Calculated properties

According to HSE, N3SrW in No. 14 has a calculated E_g^dir of 2.32 eV, a calculated fundamental gap including spin–orbit effects of 2.15 eV, a mass density of 7.04 g/cm3 and a formation energy ΔE_cp relative to the most competing phases of 108 meV atom⁻¹. According to HSE, AlGeTe in R-3m has a calculated E_g^dir of 1.31 eV and a calculated fundamental gap including spin–orbit effects of 1.24 eV. At the HSE level, HgTeSe2 in C2/m shows a calculated E_g^dir of 1.16 eV and a calculated fundamental gap including spin–orbit effects of 0.96 eV. According to HSE, Ba2O7Ta2 in No. 63 has a calculated E_g^dir of 4.35 eV. At the HSE level, wurtz-kesterite Cu2S4SnZn shows a calculated E_g^dir of 1.36 eV and a calculated fundamental gap including spin–orbit effects of 1.36 eV. According to HSE, BaW2O6 in C2/m has a calculated E_g^dir of 2.60 eV, a calculated fundamental gap including spin–orbit effects of 2.48 eV, a mass density of 7.35 g/cm3 and a formation energy ΔE_cp relative to the most competing phases of 56 meV atom⁻¹. According to r2SCANh, Zn2GeSiP4 in I-4 has a calculated E_g^dir of 2.11 eV, a calculated fundamental gap including spin–orbit effects of 1.90 eV, a mass density of 3.81 g/cm3 and a formation energy ΔE_cp relative to the most competing phases of 0 meV atom⁻¹. According to HSE, Ba5Bi2O2 in No. 62 has a calculated E_g^dir of 1.46 eV and a calculated fundamental gap including spin–orbit effects of 0.94 eV.